First-principles data

β-Si3N4(0001) with a mixed termination of 6.0 NH2 nm⁻² and 6.0 NH nm⁻², etch step (*N)2(*NH)Si(OCH3) + HF(g) → (*N)2(*NH)SiF + CH3OH(g) (HF replacing OCH3), supercell cross-section 1.50 nm²
functional: HSE06-D3(BJ)//r2SCAN+rVV10
remark: r2SCAN+rVV10 missed its lab check on barriers
forward barrier from the adsorbed state: 2.02 eV
energy of the transition state with respect to the infinitely separated reactants: 1.37 eV
activation energy of the reverse reaction starting from the adsorbed products: 2.20 eV

Si0.5Ge0.5(001) 2×1 surface with spectator H adatoms away from the reaction site, reaction SiH2Cl2(g) → SiH2Cl* + Cl* (dissociative adsorption) at the two atoms of one dimer (bare Si and bare Si), periodic surface cell, 2.46 nm²
functional: rev-vdW-DF2//r2SCAN+rVV10
remark: r2SCAN+rVV10 missed its lab check on barriers; one random arrangement of the alloy
E_a (relative to the adsorbed state): 0.14 eV
E_TS − E(separated reactants): -0.25 eV
reverse activation barrier E_a(rev): 1.90 eV
overall activation energy, largest rise from any state to a later one: 0.14 eV

AlN(10-10) facet whose top Al atoms each carry one OH and whose top N atoms each carry one H, etch step *Al + *OH + HCl(g) → *Al-Cl + H2O(g) (HCl turning OH into H2O), supercell cross-section 0.93 nm²
functional: r2SCAN+rVV10
remark: not checked against measurements; a higher saddle may lie on the way; the saddle covers only a later part of the step; the surface is metastable, as it has a lower form
E_act (measured from the beginning of the reaction pathway): 0.63 eV
energy of the transition state with respect to the infinitely separated reactants: -0.13 eV

non-crystalline SiO2 with 4.1 surface OH groups per square nanometer, reaction C2H5O* + H2 → EtOH + H* at a full inhibitor layer of ethanol (bound by EtOH + OH* → C2H5O* + H2O; 3.4 per nm²), simulation cell cross-section 1.45 nm²
functional: rev-vdW-DF2//r2SCAN+rVV10
remark: r2SCAN+rVV10 missed its lab check on layers' densities and losses; one patch of a glass that a learned potential made; the saddle covers only part of the step; the slab has a lower form
activation energy E_a referenced to the adsorbed state: 2.21 eV
energy of the transition state with respect to the separated reactants: 2.09 eV

clean (110) facet of Mo, reaction SiMe3(OMe) → C4H11OSi* + H* (by C-H scission; SiMe3(OMe) = methoxytrimethylsilane), simulation cell cross-section 1.12 nm²
functional: r2SCAN+rVV10
remark: this method missed its lab check on barriers
activation energy E_a referenced to the adsorbed state: 0.46 eV
energy of the transition state with respect to the separated reactants: -0.59 eV

F/Si(100)-(2×1) with F-Si-Si-F dimers, etch step F2(g) → F (on a further Si and a further Si) + F (on the site's neighbour Si), with the surface's Si-Si parted (the first reaction of F2 near the C-Si back bond of (*Si)2(*SiF)CF; C in place of the reacting Si atom), supercell cross-section 1.18 nm²
functional: rev-vdW-DF2//r2SCAN+rVV10
remark: r2SCAN+rVV10 missed its lab check on barriers; another bond may react more easily
forward barrier from the adsorbed state: 0.03 eV
energy of the transition state with respect to the infinitely separated reactants: -0.07 eV
backward barrier: 5.75 eV
overall activation energy (maximum energy increase from any state to any subsequent state): 0.03 eV

hydroxylated hexagonal La2O3(0001) surface with 10.0 OH/nm², reaction O-Hf(C5H5)(NMe2)2* + H2O → O-Hf(C5H5)(NMe2)(OH)* + HNMe2 (co-reactant's ligand exchange; following O-H* + HfCp(NMe2)3 → O-Hf(C5H5)(NMe2)2* + HNMe2; the grafted Hf is bonded to one O and one OH of the surface), periodic surface cell, 1.20 nm²
functional: r2SCAN+rVV10
remark: this method missed its lab check on barriers; the barrier may be largely the molecule's release from another site
E_a (relative to the adsorbed state): 0.22 eV
E_TS − E(separated reactants): -0.62 eV
activation energy of the reverse reaction starting from an intermediate: 0.14 eV

Ge(110):H (1 H per top Ge), etch step (*Ge)(*GeH)GeF2 + HF(g) + H2O(g) → (*Ge)GeF3 + *GeH2 + H2O(g) (HF breaking the Ge-Ge chain bond, with H2O as the proton's relay; once the site has reacted with 1 HF), supercell cross-section 1.36 nm²
functional: HSE06-D3(BJ)//r2SCAN+rVV10 with a ωB97M-V cluster correction
remark: r2SCAN+rVV10 missed its lab check on barriers
forward barrier from the adsorbed state: 1.89 eV
energy of the transition state with respect to the infinitely separated reactants: 1.07 eV
activation energy of the reverse reaction starting from the adsorbed products: 1.28 eV